Si, B_{Si} defect, charge -1, no free-carrier scattering
functional: PBEsol (partly with r2SCAN force constants) + T-matrix and Boltzmann transport
remark: the same calculation in r2SCAN missed its lab check on dopants that give free carriers
threshold defect concentration (lowering the lattice thermal conductivity at 300 K by 10%): 4.1e+19 cm⁻³
threshold defect concentration (lowering the lattice thermal conductivity at 300 K by 50%): 8.9e+20 cm⁻³

cubic C [Fd-3m], Co_{C} defect, charge +1, no free-carrier scattering, 1e20 defects/cm³
functional: r2SCAN + T-matrix and Boltzmann transport
remark: this method missed its lab check on dopants that give free carriers
reduction of the lattice thermal conductivity at 300 K: 73 %
added thermal resistivity at 300 K: 1.2 m K/kW

a shorted capacitor of wurtzite Zn0.67Mg0.33O (0001) between N-ended TaN(111) electrodes, 8 cation planes thick, ordered alloy with zigzag chains of the rarer cation, rock-salt TaN strained to fit the film, abrupt single-domain model
functional: PBEsol with a finer k-mesh on r2SCAN+rVV10 geometries
remark: the same calculation in r2SCAN+rVV10 missed its lab check; an electrode reconstructed; sensitive to the k-mesh; carriers spilled into the film in r2SCAN+rVV10, so barriers and fields reflect a pinned band edge, not the interface; includes any change in the interface's bonding
change in the electron barrier on polarization switching (pointing away from the electrode minus toward it): -0.43 eV

the gas-phase dissociation RhF2(NH2) → RhF(NH2) + F
functional: PBE0-D3(BJ)//ωB97X-D3(BJ)
remark: not checked against measurements; a ground state's spin is unsure
bond dissociation energy at 0 K: 3.42 eV

gaseous IrCl2Br2, name: dibromodichloroiridium
functional: ωB97X-D3(BJ)
remark: a ground state's spin is unsure
Ir-Cl distance (center to ligand): 2.222 Å
Ir-Br distance (center to ligand): 2.317 Å
Br-Ir-Br angle: 102 degrees
Br-Ir-Cl angle: 100 degrees
Cl-Ir-Cl angle: 147 degrees

V_O containing one H in amorphous In_1Ga_1Zn_4O_x, 18 sampled sites that can trap electrons, Fermi level at the conduction band minimum
functional: DFT-HSE06
remark: a learned potential made the glass; not checked against measurements
share of sites whose stable charge is +1: 100 %

gas-phase reaction Al(CH3)F2 → AlF + CH3F
functional: rev-vdW-DF2//PBE0-D3(BJ)
remark: not checked against measurements
reaction enthalpy at 298 K: 313.4 kJ/mol

rhombohedral ZnInGaO4 [R3m], Si_{O} defect, on the 3a site with 1 Zn + 3 In neighbours at a mean 2.13 Å
functional: r2SCAN with HSE06 band edges
remark: a lower state may be missing; an unsure finite-size correction; the host's gap may be too narrow; the carriers probably lie mostly on the host's atoms
transition level above valence band (+6/+4): 1.02 eV
transition level below conduction band (+6/+4): 2.01 eV

AlN, C_{i} defect, charge +3, spin 1/2, about C3v symmetry, nucleus: Al with 3 N at 1.83 to 1.85 Å, 3.86 Å from the atom with the most spin, mean of 3 alike
functional: r2SCAN on HSE06 geometries
remark: this charge is never the stable one; a lower, rearranged state exists
quadrupole coupling eQVzz/h of ²⁷Al: 25.6 MHz
net spin on the atom (in its Voronoi cell): 0.008 electrons

amorphous HfO2 with 6.7 OH per 100 Å² of surface, reaction [C4H10O3P]H* + Hf(MeCp)2Me(OMe) → [C4H10O3P]Hf(MeCp)2(OMe)* + CH4 (Hf(MeCp)2Me(OMe) = methoxo(methyl)bis(methylcyclopentadienyl)hafnium) at a full inhibitor layer of butylphosphonic acid (bound by BuPO3H2 + OH* → PC4H10O3* + H2O; 3.3 per nm²), 1.19 nm² cell, gas at 10 Pa
functional: transition-state theory on HSE06-D3(BJ)//r2SCAN+rVV10
remark: not checked against measurements; one patch of a glass that a learned potential made; other bonds change too; with estimated vibrations
log10 of the net rate per site in s⁻¹, ignoring competing reactions (150 °C): -4.0
log10 of the net rate per site in s⁻¹, ignoring competing reactions (250 °C): -3.8
log10 of the net rate per site in s⁻¹, ignoring competing reactions (350 °C): -3.6

TiCl3* on N/Ti-terminated TiN(100)
functional: rev-vdW-DF2
remark: this method missed its lab check on binding energies
harmonic free energy of adsorption at 10 Pa (200 °C): -1.90 eV
harmonic free energy of adsorption at 10 Pa (300 °C): -1.62 eV
harmonic free energy of adsorption at 10 Pa (400 °C): -1.34 eV

bare Mo(110), reaction Hacac → acac* + H* (by O-H scission; Hacac = acetylacetone (enol)), 1.12 nm² cell, gas at 10 Pa
functional: transition-state theory on optB88-vdW//r2SCAN+rVV10
remark: r2SCAN+rVV10 missed its lab check on sticking probabilities; with estimated vibrations
log10 of the net rate per site in s⁻¹, ignoring competing reactions (150 °C): 4.4
log10 of the net rate per site in s⁻¹, ignoring competing reactions (250 °C): 4.4
log10 of the net rate per site in s⁻¹, ignoring competing reactions (350 °C): 4.3
log10 of the net rate per site in s⁻¹, ignoring competing reactions (450 °C): 4.3

abstraction reaction ZrCl4 + H → ZrCl3 + HCl in the gas phase
functional: transition-state theory with Eckart tunneling on PW6B95-D3(BJ)//ωB97X-D3(BJ)
remark: not checked against measurements
log10 of the rate constant in cm³ molecule⁻¹ s⁻¹ (100 °C, high-pressure limit): -16.3
log10 of the rate constant in cm³ molecule⁻¹ s⁻¹ (200 °C, high-pressure limit): -14.9
log10 of the rate constant in cm³ molecule⁻¹ s⁻¹ (300 °C, high-pressure limit): -14.0
log10 of the rate constant in cm³ molecule⁻¹ s⁻¹ (400 °C, high-pressure limit): -13.3

gaseous Ti(C5Me5), name: (pentamethylcyclopentadienyl)titanium
functional: ωB97M-V//ωB97X-D3(BJ)
remark: a ground state's spin is unsure
ground-state spin multiplicity: 4

reactant complex of the gas-phase abstraction Ru(dmbd)(CO)3 + NH2 → Ru(CH3C(CH2)C(CH2)CH2)(CO)3 + NH3, doublet; dmbd: 2,3-dimethylbutadiene
functional: r2SCAN-D4//ωB97X-D3(BJ)
remark: not checked against measurements
enthalpy at 298 K relative to the separated reactants: -14.6 kJ/mol

bixbyite In2O3, Na_{i} defect, in the lowest form on its migration path
functional: DFT-HSE06
remark: a rival form or path lies close; not checked against measurements
lowest principal value of the elastic dipole (positive if it expands the crystal) (charge +1, Fermi level at the valence band top): 8.4 eV
middle principal value of the elastic dipole (positive if it expands the crystal) (charge +1, Fermi level at the valence band top): 8.4 eV
highest principal value of the elastic dipole (positive if it expands the crystal) (charge +1, Fermi level at the valence band top): 8.7 eV

gas-phase reaction SnCl2(py) → SnCl2 + pyridine, py: pyridine
functional: a collision-limit estimate on CCSD(T)//PBE0-D3(BJ)
remark: not checked against measurements
log10 of an upper bound on the high-pressure rate constant in s⁻¹ (200 °C): 7.4
log10 of an upper bound on the high-pressure rate constant in s⁻¹ (300 °C): 9.3
log10 of an upper bound on the high-pressure rate constant in s⁻¹ (400 °C): 10.6

gas-phase insertion reaction of SiH2 with MoO2I2 giving MoO2(SiH2I)I
functional: PW6B95-D3(BJ)//ωB97X-D3(BJ)
remark: the same calculation in ωB97M-V missed its lab check on transition metals' reaction enthalpies; a species has a lower, rearranged form; the bond is only partly broken in the product
reaction enthalpy at 298 K: -199.4 kJ/mol

the gas-phase oxidative addition Ni(CO)3 + H2O → NiH(OH)(CO)3
functional: ωB97X-D3(BJ)
Hirshfeld charge on the Ni in the first reactant: -0.04 e
O-H distance (reacting bond in the second reactant): 0.96 Å
O-H Mayer bond order (reacting bond in the second reactant): 1.00
Hirshfeld charge on the O in the second reactant: -0.33 e

the gas-phase ion-pair formation e⁻ + GaMe(NiPr2) → Ga(NiPr2)⁺ + CH3⁻ + e⁻
functional: PBE0-D3(BJ)//ωB97X-D3(BJ)
remark: not checked against measurements
thermochemical threshold energy at 0 K: 8.11 eV

cubic Al [Fm-3m], in tension along [100], other stresses relaxed
functional: DFT-r2SCAN
transverse strain (perpendicular to the load and to [010], at 1% tensile strain): -0.3 %
transverse strain (perpendicular to the load and to [010], at 2.5% tensile strain): -0.7 %
transverse strain (perpendicular to the load and to [010], at 5% tensile strain): -1.4 %
transverse strain (perpendicular to the load and to [010], at 7.5% tensile strain): -1.9 %
transverse strain (perpendicular to the load and to [010], at 10% tensile strain): -2.3 %
transverse strain (perpendicular to the load and to [010], at 12.5% tensile strain): -2.7 %

C15 LaOs2, r2SCAN structure
functional: DFT-r2SCAN
product ρλ of resistivity and mean free path (constant mean free path): 10.9 ×10⁻¹⁶ Ω m²

the gas-phase dissociative ionization e⁻ + Co(OMe) → Co⁺ + OCH3 + 2 e⁻
functional: ωB97M-V//ωB97X-D3(BJ)
remark: not checked against measurements; a ground state's spin is unsure; spin-contaminated
thermochemical threshold energy at 0 K: 10.34 eV

the reaction Mo(CH3C(CH2)(CH3)N)* → Mo* + CH3C(CH2)(CH3)N* on Si-terminated hexagonal MoSi2(10-11)
functional: harmonic transition-state theory on RPBE//rev-vdW-DF2
remark: the saddle has no imaginary mode on a rigid slab; the surface itself rearranges; the barrier may be too low, as DFT didn't follow the whole path; a much lower path may exist
log10 of the forward rate constant in s⁻¹ (200 °C): -6.7
log10 of the forward rate constant in s⁻¹ (300 °C): -3.4
log10 of the forward rate constant in s⁻¹ (400 °C): -1.1
log10 of the backward rate constant in s⁻¹ (300 °C, per site at unit coverages): 5.8